First-principles data

At the PBEsol level, Ta8CoSi3 in No. 89 shows a density of states within about 0.4 eV of the Fermi energy of 0.667 states/eV per atom, a VRH shear modulus G of 128.3 GPa, a Hill Young's modulus EH of 324.4 GPa, a highest phonon frequency at q = 0 for the cell used in the calculation of 444.5 cm^-1, a ΔH_mix relative to Ta2Si (I4/mcm) and Ta2Co (I4/mcm) of -26.45 meV atom⁻¹ and a ν (Hill average) of 0.264.

According to optB86b-vdW, In2Ga4AsP3Bi2 in C2 has a density of states within about 0.4 eV of the Fermi energy of 0.110 states/eV per atom.

According to r2SCAN, La3Bi6SbAs2 in No. 12 (-1% biaxial strain in the (010) plane) has a density of states within about 0.4 eV of the Fermi energy of 0.532 states/eV per atom, an E_strain of 2.090 meV atom⁻¹ and an average in-plane stress (tensile positive) of -1.161 GPa.

At the r2SCAN+rVV10 level, W2NbVTe8 in No. 44 shows a density of states within about 0.4 eV of the Fermi energy of 0.233 states/eV per atom, a spin polarisation in the vicinity of the Fermi level of -16.38 %, a largest single-site spin moment (m_max) of 1.571 μ_B and a ΔH_mix relative to WVTe4 (P-6m2) and WNbTe4 (P-6m2) of -3.855 meV atom⁻¹.

According to r2SCAN, CrCu3Te2Se2 in No. 35 has a density of states within about 0.4 eV of the Fermi energy of 0.444 states/eV per atom, a spin polarisation in the vicinity of the Fermi level of 38.24 %, a highest phonon frequency at q = 0 for the cell used in the calculation of 311.2 cm^-1, a largest single-site spin moment (m_max) of 2.142 μ_B and a ΔH_mix relative to CrCu3Se4 (P-43m) and CrCu3Te4 (P-43m) of 2.266 meV atom⁻¹.

At the N12 level, NbNiPt in No. 15 shows a density of states within about 0.4 eV of the Fermi energy of 0.700 states/eV per atom and a ΔH_mix relative to NbPt2 (Immm) and NbNi2 (Immm) of -16.11 meV atom⁻¹.

At the r2SCAN level, Ba4CuAg7 in No. 42 shows a density of states within about 0.4 eV of the Fermi energy of 0.424 states/eV per atom, a highest phonon frequency at q = 0 for the cell used in the calculation of 141.5 cm^-1 and a ΔH_mix relative to BaAg2 (P6/mmm) and BaCu2 (P6/mmm) of 5.465 meV atom⁻¹.

According to r2SCAN, Zr4Sc2C3 in C2/m has a density of states within about 0.4 eV of the Fermi energy of 0.583 states/eV per atom, a highest phonon frequency at q = 0 for the cell used in the calculation of 568.5 cm^-1 and a ΔH_mix relative to Sc2C (R-3m) and Zr2C (R-3m) of 0.573 meV atom⁻¹.

According to r2SCAN, In4Sb3N in No. 215 has a density of states within about 0.4 eV of the Fermi energy of 0.360 states/eV per atom and a ΔH_mix relative to InSb (F-43m) and InN (F-43m) of 216.6 meV atom⁻¹.

At the PBEsol level, TiFeIrIn in No. 216 shows a density of states within about 0.4 eV of the Fermi energy of 0.469 states/eV per atom and a highest phonon frequency at q = 0 for the cell used in the calculation of 269.0 cm^-1.

According to TM, PdInSn in F-43m has a density of states within about 0.4 eV of the Fermi energy of 0.368 states/eV per atom.

According to HSE06+D3(BJ), TiTe2 in No. 8 has a density of states within about 0.4 eV of the Fermi energy of 0.359 states/eV per atom.